Calculated properties

crystal	space group	case	theory	remark	result
gaseous SiBr3I	-	name: tribromoiodosilane	ωB97X-D3(BJ)	-	Hirshfeld partial charge on silicon 0.23 e; q_Hirshfeld per Br atom -0.07 e; Hirshfeld partial charge on iodine -0.03 e
amorphous InGaZnO_x (In/Ga/Zn molar ratio 2/1/1)	-	O atom (bonded to 3 In and 1 Ga; 2.54 Å from the defect) at interstitial H (charge -1; as H on metal; nearest metals Ga at 1.6 Å, In at 2.1 Å, Ga at 2.9 Å, Ga at 3.3 Å and Ga at 3.7 Å)	HSE06 on r²SCAN geometries	such values missed their lab check; a learned potential made the glass; usually not the lowest form at this charge; includes a lasting rearrangement of the glass	¹⁷O quadrupole coupling C_Q (eQV_zz/h) 4.18 MHz
reaction AsH(NH₂)⁺(g) → AsH(g) + NH₂⁺(g)	-	-	ωB97M-V//ωB97X-D3(BJ)	not checked against measurements	reaction energy for dissociation at 0 K 6.51 eV
bare Cu(111) slab	-	surface Cu atom (bonded to 9 Cu, and to Al and Br of the adsorbate; 0.1 Å below the adsorbate-free surface's top heavy atom) beside intact adsorbed AlBr3, coverage 1.14 per nm²	RPBE ΔSCF on r²SCAN+rVV10 geometries	its lab check passed, but had no case like this	BE(Cu 2p3/2) relative to the Fermi edge with single-line experimental calibration 933.00 eV; Cu 2p3/2 CLS relative to the substrate component 0.19 eV
an isolated pair of neutral I and Ba atoms	-	lowest electronic state found, relative to the separate atoms	scalar-relativistic ωB97M-V	not checked against measurements	interaction energy at a separation of 0.35 Å 10475.3 eV; interaction energy at a separation of 0.4 Å 7281.5 eV; interaction energy at a separation of 0.45 Å 5214.9 eV; interaction energy at a separation of 0.5 Å 3812.4 eV; interaction energy at a separation of 0.6 Å 2098.3 eV; interaction energy at a separation of 0.7 Å 1273.2 eV
Σ31 (651)[-111] symmetric tilt grain boundary in bcc W	-	-	r²SCAN	not checked against measurements	work of separation into two free surfaces 5.09 J m-2
monoclinic HfO2	P21/c	interstitial Hf, net spin 0 μB at charge +2 and 1 μB at charge +1	HSE06	-	charge-state transition level (+2/+1) referenced to the VBM 4.29 eV; charge-state transition level (+2/+1) under the CBM 1.43 eV
gas-phase ion-pair formation e⁻ + Zr(vinyl)Cl3 → ZrCl3⁻ + C2H3⁺ + e⁻	-	-	r²SCAN-D4//ωB97X-D3(BJ)	not checked against measurements; a ground state's spin is unsure	E_th (thermochemical, 0 K) 10.69 eV
the gas-phase reaction HN(CH3)2 + SiCl(OSiH3)3 → HCl + Si(OSiH3)3(N(CH3)2)	-	second reactant: a molecular model of a chloride; surface modeled: silica	ωB97X-D3(BJ)	-	S(products) − S(reactants) at 298 K and 1 bar -35.3 J/(mol K); ZPE correction to ΔH_rxn -11.2 kJ mol⁻¹
gaseous PH2(NEt2)	-	name: (diethylamino)phosphine	B2GP-PLYP-D3(BJ)//ωB97X-D3(BJ)	not checked against measurements	IP_vert 8.45 eV; adiabatic ionisation energy 7.54 eV
otherwise clean Si(001)-2×1, with its top layer of Ge	-	reaction PHC(CH3)3* → PC(CH3)3* + H* (decomposition of an adsorbed fragment; the group's H moves to a surface Ge atom that is three or more bonds from its site, and its P atom bonds to a surface Ge atom that is two bonds from its site) at the two atoms of one dimer (Ge-PHC(CH3)3 and Ge-H), 2.36 nm² cell	rev-vdW-DF2//r²SCAN+rVV10	not checked against measurements	ΔE_rxn 0.28 eV
B substituting for Si at the (103)[010] symmetric tilt grain boundary in C11b MoSi2	-	one solute atom per 0.99 nm²	RPBE	not checked against measurements	Rice-Wang strengthening energy per solute atom (positive = strengthening, negative = embrittling), solute in its most stable site on either fracture surface -0.13 eV